With PBEsol ΔSCF on r2SCAN+rVV10 geometries, we obtain for a surface W atom (bonded to 10 W, and to Ga of the adsorbate; level with the adsorbate-free surface's top heavy atom) beside intact adsorbed GaMe3 on bare (110)-oriented tungsten surface (adsorbate coverage of 0.88 per nm²) (remark: its lab check passed, but had no case like this; at best metastable, as a reacted form is lower) a W 4f7/2 binding energy (referenced to the Fermi level, calibrated to one measured line) of 31.11 eV and a ΔEB(W 4f7/2) relative to the substrate line of -0.28 eV.